Simulation summary

a free-standing (001) film of 6 cation layers cut from tetragonal (P42/nmc) HfO2, indexed on a 3.6 × 3.6 × 5.2 Å cell, with 1 NH3 taken up on each face per 25 Å² cell by r2SCAN+rVV10 (remark: not checked against measurements; the film left that phase as it relaxed, and what it became depends on the search) => mean cation–anion bond length in cation layer 1 (numbered from the surface, average of the two faces) 2.105 Å, mean cation–anion bond length in cation layer 2 (numbered from the surface, average of the two faces) 2.107 Å, mean cation–anion bond length in cation layer 3 (numbered from the surface, average of the two faces) 2.108 Å
vacuum-separated ZrO2 (001) slab containing 6 cation planes and constructed from the antipolar orthorhombic structure (space group Pbca), indices based on a 10.1 × 5.3 × 5.1 Å unit cell, bare surfaces by r2SCAN+rVV10 (remark: not checked against measurements) => mean cation–anion bond length in cation layer 1 (numbered from the surface, average of the two faces) 2.066 Å, mean cation–anion bond length in cation layer 2 (numbered from the surface, average of the two faces) 2.149 Å, mean cation–anion bond length in cation layer 3 (numbered from the surface, average of the two faces) 2.151 Å